Calculated properties

Calculations on Ba3GaB3O9 (#148) with HSE06 yield a theoretical band gap E_g of 5.89 eV.
With r2SCAN+rVV10, we obtain for NiN2Se2 (#12) a second-order elastic constant C11 of 95.3 GPa, a second-order elastic constant C12 of 27.1 GPa, a second-order elastic constant C13 of 5.8 GPa, a second-order elastic constant C22 of 93.9 GPa, a second-order elastic constant C23 of 4.5 GPa and a second-order elastic constant C33 of 14.4 GPa.
Calculations on Zn5Ni6Fe (#65) with r2SCAN yield a principal component of the electric field gradient at the iron site of -0.81 ×10²¹ V/m² and an asymmetry parameter η of the Fe EFG tensor of 0.34.
With r2SCAN+U+rVV10, we obtain for TiH2P2O6 (#147) a principal component of the electric field gradient at the titanium site of 0.61 ×10²¹ V/m², an asymmetry parameter η of the Ti EFG tensor of 0.00, a magnitude of e²qQ/h at the Ti site of 3.62 MHz, a highest zero-field quadrupole resonance frequency of the Ti nuclei of 0.775 MHz, a principal component of the electric field gradient at the hydrogen site of 1.68 ×10²¹ V/m² and an asymmetry parameter η of the H EFG tensor of 0.00.
Calculations on NaCs2GeSb2 (#72) with r2SCAN+rVV10 yield a g(E_F) of 0.27 per eV per atom.
With r2SCAN+rVV10 shifted to the HSE06 gap, we obtain for BiSbI6 (#5) a n(0) of 2.69, an ion-clamped dielectric constant of 7.21, a n at 589 nm of 3.07, a zero-frequency electronic birefringence Δn(0) of 0.057, a birefringence at a wavelength of 589 nm of 0.125 and an E_onset (direct absorption, α = 1/μm) of 2.66 eV.
Calculations on ScBiO3 (#54) with r2SCAN yield a Bi 6s PDOS per atom integrated over occupied states of 1.7, an occupied Bi 6s band centre relative to the VBM of -8.24 eV, a Bi 6p PDOS per atom integrated over occupied states of 1.4, an occupied Bi 6p band centre relative to the VBM of -3.59 eV, a Sc 3d PDOS per atom integrated over occupied states of 1.2 and an occupied Sc 3d band centre relative to the VBM of -2.46 eV.
Calculations on BaNa2Cs2F7 (#12) with r2SCAN yield a ⟨V_Bader⟩(Cs) of 35.2 Å³, a ⟨V_Bader⟩(Na) of 7.6 Å³, a ⟨V_Bader⟩(Ba) of 22.8 Å³ and a ⟨V_Bader⟩(F) of 15.6 Å³.
With r2SCAN, we obtain for SrAl2SnSi (P3m1) a ⟨V_Bader⟩(Sr) of 20.4 Å³, a ⟨V_Bader⟩(Al) of 11.2 Å³, a ⟨V_Bader⟩(Sn) of 43.9 Å³ and a ⟨V_Bader⟩(Si) of 39.6 Å³.
Calculations on Rb2SiTe2Se (#12) with r2SCAN+rVV10 yield a m_e* of 0.89 m0.
With r2SCAN, we obtain for Y4C2BiSb (#187) a resistivity–mean free path product along the worst axis of 327 ×10⁻¹⁶ Ω m².
With r2SCAN, we obtain for MgSc3S4 (I4/mmm) a bulk modulus K of 99 GPa.